Computed values

With HSE06, we obtain for NbTiGe2 in P2/m a calculated VBM–CBM gap of 0.00 eV. Calculations on half-Heusler MnCoTe (+1.5% strain applied along the [111] axis) with HSE06 yield a calculated VBM–CBM gap of 0.00 eV.